Computed values

Calculations on NiPtGe4 (space group P2_12_12, No. 18) (2 + 2 superlattice) with r²SCAN yield a crystallographic density Dx of 9.075 g cm⁻³, an average nearest-neighbor distance ⟨dNN⟩ of 2.423 Å, a lattice constant a of 5.710 Å, a b of 6.015 Å, a c of 5.800 Å and an avg. distance from Pt to its 6 NNs of 2.520 Å.